DFT results

1. NH4CuPO4·H2O in Pmn21: r2SCAN+U+rVV10 calculated Eg^dir 1.60 eV
2. Ba2SnSbAs in P21/m, monoclinic: HSE06 calculated Eg^dir 0.80 eV, calculated SOC-corrected band gap 0.27 eV, calculated direct gap Eg,dir with spin-orbit coupling included 0.76 eV
3. NH4YbCl3 in R3, rhombohedral: r2SCAN calculated Eg^dir 0.56 eV, calculated SOC-corrected band gap 0.11 eV
4. CuAsO4 in I41md, tetragonal: r2SCAN calculated Eg^dir 0.43 eV